formula & case & theory & remark & defect-induced Si 2p BE shift in the initial-state approximation (one atom, 4.8 Å from the defect center) [eV] & defect-induced Si 2p BE shift in the initial-state approximation (one atom, 5.0 Å from the defect center) [eV] & defect-induced O 1s BE shift in the initial-state approximation (one atom, 5.3 Å from the defect center) [eV] & defect-induced Si 2p BE shift in the initial-state approximation (one atom, 5.5 Å from the defect center) [eV] & defect-induced Si 2p BE shift in the initial-state approximation (one atom, 5.6 Å from the defect center) [eV] & defect-induced O 1s BE shift in the initial-state approximation (one atom, 5.9 Å from the defect center) [eV] \\
\hline
(001)Si/SiO₂ structure (model no. 2) & regular Si-Si bond with added Cl (charge -1; 1.1 Å into the Si from the interface; nearest its centre are Si at 0.6 Å, O at 1.0 Å and O at 1.7 Å) in a stack & PBEsol on HSE06 geometries & atoms' shifts narrowly missed their lab check; one small model of the interface; the passivant doesn't stay bonded at the defect & -0.40 & -0.36 & -0.61 & -0.43 & -0.40 & -0.49 \\